{"formula": "L21 VFe2Al", "xc": "LDA", "minimum optical phonon frequency ω_min at the Γ point (imaginary modes negative) [cm⁻¹]": 240.3}